Simulation summary

crystal  symmetry  method  remark  density of states within about 0.2 eV of the Fermi level [states/eV per atom]
Hf2GeSiTe2  P-4m2  r²SCAN  doubtful: it relaxed to a cell whose proportions differ from the given one's by over 8%  0.219